Calculated properties

With r2SCAN+rVV10, we obtain for rhombohedral GaCrSe3 in R3m (remark: the magnetic order is undecided) a largest atomic moment of 2.94 μB, a magnetisation of 0.31 T and a lead of parallel spins over the best other order of 0.0 meV per magnetic atom.
With r²SCAN, we obtain for cubic RuPb2H6 in Fm-3m a formation energy of 0.1 eV/atom.
With r²SCAN, we obtain for InN3 in I4/mcm a density of 3.89 g/cm³ and a cohesive energy of 3.72 eV/atom.
Calculations on rhombohedral HoScS3 in R32 with PBEsol (remark: 4f moments left out) yield a magnetic moment of 0.0 μB/atom.